Calculated properties

Task: estimate the r²SCAN with HSE06 band edges result for Oᵢ in cubic Al₃InP₄ [P-43m] (chemically ordered alloy, elemental reservoirs (Δμi = 0 for all species)) (remark: a lower state may be missing; not checked against measurements).
Answer: E_form (EF at midgap) -1.88 eV and most stable charge state with the Fermi level at midgap 0.00 e

Q: What does r²SCAN ΔSCF give for a Zn atom (neighbours O at 1.91, 1.96 and 2.13 Å; H at 1.79 Å; nearest metal Zn at 2.67 Å; 1.79 Å from the defect) at an O vacancy holding one H (charge -1; as H on metal; the missing O was bonded to 1 In and 3 Zn; nearest metals Zn at 1.8 Å, Zn at 2.0 Å, Zn at 2.2 Å, In at 2.7 Å and Zn at 3.0 Å) in a-InZnO (In:Zn = 1:5) (remark: not checked against measurements; a learned potential made the glass; it may ionize in a larger cell; metals trap two of the electrons, and in HSE06 such forms are almost never as stable as charge +1; includes a lasting rearrangement of the glass; without the cell's charged background, about 0.2 eV higher per unit of positive charge)?
A: The Zn 2p XPS binding energy shift vs. the mean over Zn atoms in the defect-free film is 0.52 eV.

Q: What does RPBE//r²SCAN+rVV10 give for the reaction HF(g) → F(surface) + 1/2 H2(g) on F adsorbed on clean W(100), coverage 10.0 nm⁻² (cell area 0.80 nm²) (remark: r2SCAN+rVV10 missed its lab check; r2SCAN+rVV10's magnetism here may be an artefact)?
A: The mean energy change of the reaction on going from zero to this coverage is -1.57 eV.

Q: What does harmonic transition-state theory on optB88-vdW//rev-vdW-DF2 give for CH₃CHCH(ads) → CH₃CCH(ads) + H(ads) on Ti₅Si₃(0001) with mixed Si/Ti termination (remark: the same calculation in rev-vdW-DF2 missed its lab check on barriers; the program warned about an electronic state; no saddle, as the path falls straight to the products)?
A: The base-10 logarithm of the forward reaction rate constant in s⁻¹ at 200 °C is 12.3, the base-10 logarithm of the forward reaction rate constant in s⁻¹ at 300 °C is 12.3, the base-10 logarithm of the forward reaction rate constant in s⁻¹ at 400 °C is 12.3 and the lg(k_rev/s⁻¹) at 300 °C, site-normalised, unit coverages is -4.7.

Task: estimate the DD-RSH-CAM result for Pb(Al) in cubic Al₈SbAs₇ [F-43m] (ordered alloy, 16e site, 4 As neighbours at a mean 2.48 Å) (remark: this method missed its lab check on levels).
Answer: PL FWHM (300 K, hole capture, initial charge 0) 0.25 eV

Task: estimate the hybrid DFT (HSE06) result for Cr(Hf) in HZO [Pc] (μ_tot(q = 0) = 2 μB, μ_tot(q = -1) = 3 μB) (remark: such values missed their lab check).
Answer: ΔE_rel at q = 0, initial geometry q = -1 1.15 eV, SHR in charge state 0, from the geometry of charge state -1 25, effective vibrational energy ħΩ of the charge 0 state along the 0/-1 configuration coordinate 40 meV, ΔE_rel at q = -1, initial geometry q = 0 1.37 eV, SHR in charge state -1, from the geometry of charge state 0 33 and effective vibrational energy ħΩ of the charge -1 state along the 0/-1 configuration coordinate 36 meV

Task: estimate the RPBE//r²SCAN+rVV10 result for the reaction N-H* + Ta(NtBu)(NMe2)3 → N-Ta(NtBu)(NMe2)2* + HNMe2 (first ligand exchange) on β-Si₃N₄(0001) (NH₂: 6.0/nm², NH: 6.0/nm²) (simulation cell of area 1.50 nm²) (remark: not checked against measurements).
Answer: initial-state adsorption energy ΔE_ads (negative if energetically favourable) 0.54 eV, reaction energy from separated reactants to separated products 0.49 eV, reaction energy from isolated reactants to adsorbed products (before desorption) 1.78 eV and volatile by-product desorption energy -1.29 eV

Q: What does DFT (r2SCAN) give for nitrogen on the oxygen site near the interface of a-SiO₂ on a-InGaZnO₄ (mixed Ga/In/Si coordination (1/1/1), 0.8 Å inside a-InGaZnO₄ from interface 1) (remark: one site in one model; one charge is only metastable; the glass itself may hold the carrier; includes a wider rearrangement of the stack; not converged with the cell's size; an unsure charge correction; the same calculation in HSE06 missed its lab check)?
A: The (+5/+4) charge transition level above the a-InGaZnO₄ VBM is 2.01 eV.